Ba3MgPtO6(10-11) surface (space group R-3c), terminated by O over BaMg, from the bulk band edges / HSE06 / ionization potential 4.49 eV
K2NdP2S7(001) surface (space group P21/c), terminated by KS over P, from the bulk band edges / HSE06 (remark: 4f levels left out) / ionization potential 6.10 eV
BaLa2CoS5 (space group I4/mcm), (001) surface, ending in half a plane of S over BaCo, from the bulk band edges / r2SCAN / ionization potential 6.03 eV
sulvanite Cu3VS4(111) surface (space group P-43m), terminated by 3 Cu over S, from the bulk band edges / r2SCAN / ionization potential 5.96 eV